First-principles data

* Mo:MgZnO₂ (Pmc2₁) at [Mo] = 6.6×10²⁰ cm⁻³, i.e. 3.12% of the Mg sites, ordered alloy, periodic array of neutral dopants, at the undoped r2SCAN lattice, site symmetry 1, no spin-orbit coupling: TASK on r²SCAN geometries (remark: not checked against measurements; another form is close in energy, and other methods may prefer it; dopant states pin the Fermi level, so the carrier count is an estimate) computed mean energy of the third-lowest majority-spin Mo d level in the gap (above the valence band edge) 3.31 eV, computed bottom of the third-lowest majority-spin Mo d level in the gap (above the valence band edge) 3.28 eV, computed top of the third-lowest majority-spin Mo d level in the gap (above the valence band edge) 3.32 eV, filling of the third-lowest majority-spin Mo d level in the gap 100 %, share on Mo of the third-lowest majority-spin Mo d level in the gap 69 %